Relaxed structures from a DFT study of the aqueous cleavage of the Si-N bond of Si(SiH3)3-NHSiH3 (a cluster model of silicon-rich nitride) by H3PO4; 3 further explicit waters

They can include metastable forms and fragments. Learned potentials proposed many of the starting structures.

The reactants' complex (22 H, 1 N, 7 O, 1 P and 5 Si atoms, singlet), relaxed in B3LYP-D4 in a continuum of water:
36
pbc="F F F"
Si 1.108 1.786 0.831
Si -0.89 0.735 1.488
Si -0.482 -0.847 3.177
Si -2.499 2.321 2.132
N -1.547 -0.14 0.001
Si -2.835 -1.401 0.157
O 0.612 -1.058 -1.273
P 1.016 -0.478 -2.609
O 1.336 -1.775 -3.515
O 2.394 0.303 -2.494
O 0.044 0.426 -3.302
O -1.97 1.682 -2.037
O 4.239 -0.918 -1.066
O 2.383 -2.402 0.252
H 0.932 2.409 -0.503
H 1.389 2.846 1.835
H 2.239 0.83 0.805
H 0.433 -1.903 2.675
H -1.743 -1.468 3.655
H 0.166 -0.117 4.296
H -1.964 3.047 3.312
H -3.779 1.663 2.493
H -2.733 3.28 1.023
H -1.843 0.595 -0.703
H -2.226 -2.52 0.902
H -3.953 -0.792 0.904
H -3.219 -1.785 -1.215
H -0.704 -0.576 -0.5
H 1.605 -1.561 -4.425
H 3.111 -0.156 -1.951
H -1.207 1.286 -2.537
H -1.672 2.565 -1.772
H 3.67 -1.478 -0.476
H 4.691 -0.297 -0.473
H 2.222 -2.166 1.178
H 1.675 -1.936 -0.262

The products' complex (22 H, 1 N, 7 O, 1 P and 5 Si atoms, singlet), relaxed in B3LYP-D4 in a continuum of water:
36
pbc="F F F"
Si 1.105 2.202 3.41
Si -0.027 1.721 1.409
Si -1.142 3.633 0.622
Si -1.556 -0.022 1.796
N -0.288 -3.146 -0.322
Si -0.008 -4.148 -1.812
O 1.857 0.831 -2.06
P 1.357 0.096 -0.748
O 1.162 1.296 0.293
O -0.002 -0.539 -0.963
O 2.46 -0.801 -0.28
O -1.94 0.81 -2.253
O 1.975 -2.927 1.31
O 0.064 2.402 -3.157
H 1.806 0.991 3.914
H 2.11 3.279 3.203
H 0.127 2.651 4.436
H -1.992 3.316 -0.555
H -0.163 4.683 0.232
H -2.01 4.166 1.706
H -2.539 -0.196 0.699
H -2.307 0.338 3.032
H -0.854 -1.306 2.044
H 0.49 -3.251 0.379
H -1.126 -3.853 -2.727
H 0.012 -5.56 -1.384
H 1.292 -3.699 -2.341
H -0.274 -2.111 -0.563
H -1.174 -3.351 0.158
H -2.502 1.239 -1.59
H 0.034 3.281 -2.749
H -1.278 0.286 -1.729
H 2.224 -2.139 0.758
H 2.679 -3.577 1.163
H -0.761 1.939 -2.855
H 1.188 1.464 -2.478
